{"compound": "cobalt metal", "space_group": "#225", "system": "Ru_Co-O_i pair, separated by 2.03 Å, 4 host atoms adjacent to both, 5 Co around O, 108-site supercell", "method": "r2SCAN", "change in relaxation volume upon pair formation [Å³]": 0.0, "maximum displacement d_max of the host atoms [Å]": 0.24, "q_Bader(Ru) [e]": -0.11, "closest Ru-Co contact [Å]": 2.46, "off-center displacement of Ru [Å]": 0.16, "q_Bader(O) [e]": -1.14}
{"compound": "mixed H/Cl-terminated Si(100)-(2×1) made by exchanging 6.8 H per nm² for Cl on dimers fully capped with one H per dimer atom", "system": "one impact of a neutral 25 eV Ar atom, normal incidence, impact parameters 1.95 Å to Cl (1.9 Å above the surface) and 1.23 Å to Si (2.5 Å below), slab at 0 K, depth measured from the topmost host atom, positive inward", "method": "r2SCAN molecular dynamics", "remark": "one trajectory, not a mean", "projectile KE after 670.3 fs [eV]": 0.85}
{"compound": "a single Ni adatom on W(110) under 3% of biaxial tension", "method": "RPBE", "remark": "the same calculation in r2SCAN+rVV10 missed its lab check on metal adatoms", "energy of adsorption from the free atom (negative for stable adsorption) [eV]": -4.364}
{"compound": "rutile (titanium(IV) oxide)", "system": "Ir on the Ti site, charge +1, spin 1, about D2h symmetry, nucleus: O with 1 Ir at 1.91 Å and 2 Ti at 2.04 to 2.05 Å, 1.91 Å from the atom with the most spin, mean of 2 alike", "method": "HSE06", "¹⁷O principal hyperfine coupling constant (smallest in magnitude) [MHz]": -4.77, "¹⁷O A-tensor eigenvalue of intermediate magnitude [MHz]": 9.95, "¹⁷O HFC principal value Aii (greatest in magnitude) [MHz]": -20.9, "core spin-polarisation contribution to A_iso(¹⁷O) [MHz]": 11.7}
{"compound": "H interstitial defect in a low-density amorphous InGaZnO4 network (4.75 g cm⁻³)", "system": "number of atoms: 168, sample index: 7", "method": "HISS + transition-state theory with r2SCAN prefactors", "remark": "a learned potential made the glass; the activation energy is too high, to judge by measurements", "log10(D [cm²/s]) (q = +1, T = 100 °C)": -20.8, "log10(D [cm²/s]) (q = +1, T = 200 °C)": -16.8, "log10(D [cm²/s]) (q = +1, T = 300 °C)": -14.2, "log10(D [cm²/s]) (q = +1, T = 400 °C)": -12.4}
{"compound": "surface reaction (CH3)2NNH2_ads → CH3N(CH2)NH2_ads + H_ads on Mo(110) with 10.7 × 10¹⁴ cm⁻² of preadsorbed O", "system": "1.12 nm² surface supercell", "method": "RPBE//rev-vdW-DF2", "remark": "the layer rearranges into a higher form than its reference, and a lower one may exist; the layer has a lower arrangement that the search missed; the barrier may be too high, as the path starts above the reactants' lowest state", "Ea from the adsorbed reactant [eV]": 1.94}
{"compound": "zinc-blende Si0.5Ge0.5", "system": "Fe on the Si site, an ordered alloy, charge 0, spin 2, about C3v symmetry, nucleus: Si with 4 Ge at 2.38 to 2.41 Å, 3.96 Å from the atom with the most spin, mean of 6 alike", "method": "r2SCAN on HSE06 geometries", "remark": "a mean over unlike nuclei or directions; the isotropic part lacks core polarization", "²⁹Si Fermi contact term [MHz]": -6.35, "anisotropic HF interaction constant b for ²⁹Si (defined by A∥ = a + 2b) [MHz]": -1.06}
{"compound": "the reaction AlH(CH3)2* → Al(CH3)2* + H* on Al/Ir-terminated IrAl(110) precovered with 9.8 F per nm²", "system": "1.02 nm² cell", "method": "harmonic transition-state theory on optB88-vdW//rev-vdW-DF2", "remark": "the same calculation in rev-vdW-DF2 missed its lab check on clean surfaces' barriers; the surface itself rearranges; the layer rearranges into a higher form than its reference, and a lower one may exist; an adsorbed state may be short-lived; it may split as it lands; the layer has a lower arrangement that the search missed; the saddle has no imaginary mode on a rigid slab; the search may have missed a lower arrangement of the layer; may include a further rebuilding of the surface", "log10 of the forward rate constant in s⁻¹ at 200 °C": 9.8, "log10 of the forward rate constant in s⁻¹ at 300 °C": 10.4, "log10 of the forward rate constant in s⁻¹ at 400 °C": 10.8}
{"compound": "bare p(2x2) Ge(100) slab with buckled Ge–Ge dimers", "system": "band of the C-H stretch of CH3 bonded to N (the lower in wavenumber of 2 such; one mode per cell) at the reacting site after the step SiMe3(NMe2) → SiMe3* + NMe2*, 1.3 nm² supercell", "method": "PBEsol", "remark": "not checked against measurements; the product may have lower forms; rough, from few k-points", "infrared intensity per cell, sum of the two in-plane polarizations [km/mol]": 650}
{"compound": "MgAl2O4 spinel", "space_group": "Fd-3m", "system": "Zr on Al's site", "method": "r2SCAN", "shortest Zr–O separation, defect charge 0 [Å]": 2.12, "zirconium displacement from the lattice site in the 0 charge state [Å]": 0.01, "shortest Zr–O separation, defect charge -1 [Å]": 2.19, "zirconium displacement from the lattice site in the -1 charge state [Å]": 0.08}
{"compound": "amorphous SiO2 with 4.1 OH per nm²", "system": "reaction O-H* + SiH(NMe2)3 → O-SiH(NMe2)2* + HNMe2 (first ligand exchange), 1.45 nm² cell", "method": "rev-vdW-DF2//r2SCAN+rVV10", "remark": "r2SCAN+rVV10 missed its lab check on barriers; a higher saddle may lie on the way; a lower path may exist; one patch of a glass that a learned potential made; the saddle covers only a later part of the step; the saddle covers only part of the step", "reverse activation barrier measured from the adsorbed final state [eV]": 0.58}
{"compound": "Ti", "space_group": "P63/mmc", "system": "cleavage on the (10-11) plane, cut between atomic planes 1.86 Å apart", "method": "r2SCAN", "remark": "in r2SCAN the structure is unstable, or nearly so, even before it's strained; r2SCAN probably overstates the clean faces' magnetism", "cleavage stress σ at an opening of 1.4 Å (unrelaxed) [GPa]": 17.2, "cleavage stress σ at an opening of 1.9 Å (unrelaxed) [GPa]": 12.6, "cleavage stress σ at an opening of 2.6 Å (unrelaxed) [GPa]": 6.85, "cleavage stress σ at an opening of 3.6 Å (unrelaxed) [GPa]": 1.91}
{"compound": "3C-carborundum", "space_group": "#216", "system": "Ni on the Si site, 3C polytype, charge -1, spin 3/2, about Td symmetry, nucleus: C with 3 Si at 1.85 Å and 1 Ni at 1.98 Å, 1.98 Å from the atom with the most spin, mean of 4 alike", "method": "DD-PBE0 on HSE06 geometries", "isotropic ¹³C hyperfine coupling constant [MHz]": 14.9, "axial component b of the carbon-13 hyperfine tensor (A∥ = a + 2b) [MHz]": 6.09, "N↑ − N↓ in the atom's Voronoi cell [electrons]": 0.221}
{"compound": "gallium mononitride", "system": "Si–Zn complex (Si_Ga–Zn_Ga), charge 0, atom: N with 1 Si at 1.74 Å, 2 Ga at 1.96 to 1.97 Å and 1 Zn at 2.10 Å, 1.7 Å from the defect", "method": "r2SCAN", "QTAIM atomic charge of N in the ground state [e]": -1.88, "defect-induced change in the Bader charge on nitrogen [e]": -0.27}
{"compound": "gas-phase ion-pair formation e⁻ + Pt(OH)(acac) → Pt(OH)⁺ + acac⁻ + e⁻", "system": "acac: acetylacetonato", "method": "r2SCAN-D4//ωB97X-D3(BJ)", "remark": "not checked against measurements", "thermochemical reaction threshold ΔE(0 K) [eV]": 10.18}
{"compound": "CuAu-ordered Ga0.5Al0.5As", "system": "Ni on the Ga site, ordered phase of the alloy", "method": "r2SCAN with HSE06 band edges", "remark": "a charge may not be stable; this method missed its lab check", "lowest charge state that is stable [e]": -2}
{"compound": "Si2N2O", "space_group": "Cmc21", "system": "Sc on Si's site, in its lowest form at each charge", "method": "DD-r2SCAN", "remark": "not checked against measurements", "(0/1+) defect level above the top of the valence band [eV]": 0.96, "pressure coefficient of the energy separation from the VBM up to the (+1/0) level [meV/GPa]": 17, "rate of change with pressure of EC − ET for the (+1/0) level [meV/GPa]": 46}
{"compound": "glassy ZrF4", "system": "reaction Zr(NMe2)2* + 2 F* → Zr vacancy + ZrF2(NMe2)2(g) at a top Zr atom (originally bonded to 6 F), surface unit cell of 1.39 nm²", "method": "r2SCAN+rVV10", "remark": "not checked against measurements; a state may be metastable; one site of one small amorphous model", "E_des of the etch product [eV]": 3.39}
{"compound": "amorphous In-Ga-Zn oxide (In:Ga:Zn = 1:2:1)", "system": "Ga atom (bonded to 4 O at 1.85 to 1.91 Å) (the higher in coupling of 2 such), defect-free, quenched sample 5", "method": "r2SCAN with semicore states", "remark": "such values missed their lab check; a learned potential made the glass", "⁷¹Ga quadrupole coupling constant (C_Q) [MHz]": 24.2}
{"compound": "V-substituted SiGe (F-43m, 1.56% V occupancy on the Si site, 3.7×10²⁰ cm⁻³)", "system": "ordered alloy, periodically repeated neutral dopants, lattice constants fixed at the undoped r2SCAN values, no SOC", "method": "LAK on r2SCAN geometries", "remark": "not checked against measurements", "energy shift of the top of the valence band on doping, with the cores of the host atoms lined up [eV]": -0.012, "fraction of spectral weight preserved at the valence band edge [%]": 92, "percentage contribution of vanadium to the valence band maximum (VBM) [%]": 6.8, "valence band edge spin splitting (minority minus majority) [eV]": 0.074, "EC(doped) − EC(undoped) with the host cores aligned [eV]": 0.023, "band-unfolding weight of the CBM state [%]": 90}
{"compound": "amorphous Ga-Zn oxide (Ga:Zn = 1:2)", "system": "O atom (bonded to 1 Ga and 3 Zn; 3.12 Å from the defect) at an O vacancy (charge 0; the missing O was bonded to 3 Ga; nearest metals Ga at 1.4 Å, Ga at 1.7 Å, Ga at 2.4 Å, Zn at 3.4 Å and Zn at 3.7 Å)", "method": "LAK on r2SCAN geometries", "remark": "such values missed their lab check; a learned potential made the glass; includes a lasting rearrangement of the glass", "¹⁷O quadrupolar coupling constant C_Q [MHz]": -1.88}
{"compound": "ZrO2:(Zn,W) in the polar Pca2₁ phase, on 3.12% and 3.12% of cation sites respectively", "system": "zero external stress, one special quasi-random Zr30ZnWO64 cell, domain-wall-free switching with interchange of the spacer and polar layers", "method": "PBEsol", "remark": "the same calculation in r2SCAN+rVV10 missed its lab check; another path to the same state is lower; real films switch at far lower fields", "theoretical intrinsic coercivity from the steepest slope of the polarization-reversal path, forward [MV/cm]": 10.8, "theoretical intrinsic coercivity from the steepest slope of the polarization-reversal path, backward [MV/cm]": 12.3}
{"compound": "wurtzite-phase Al0.86Sc0.14N (0001) layer between two grounded W-terminated WN (0001) contacts", "system": "8-cation-layer monodomain film, minority cations ordered in zigzag chains, sharp interfaces, NiAs-structure WN electrodes strained to the film lattice", "method": "r2SCAN+rVV10", "remark": "the same calculation in HSE06 missed its lab check", "Φn (P pointing away from the interface) [eV]": 1.36, "φBn at the interface where P points from the film into the electrode [eV]": 2.12, "hole barrier Φh at the interface with negative bound polarization charge [eV]": 2.57, "depth of the valence-band maximum below the electrode Fermi level (P toward the interface) [eV]": 1.81}
{"compound": "m-hafnium dioxide", "system": "Cu on the Hf site, q = -2, S = 1/2, Cu displaced from the lattice site", "method": "PBEsol (partly with r2SCAN force constants) + T-matrix", "remark": "not checked against measurements; the defect's scattering is probably a little low; a charged defect's resonance can depend on the cell's size; leaves out scattering by the defect's spin or reorientation; the host's anharmonic force constants fit less well than usual", "lowest phonon resonance frequency (sharp or broad resonance) in the scattering phase shifts [THz]": 3.0}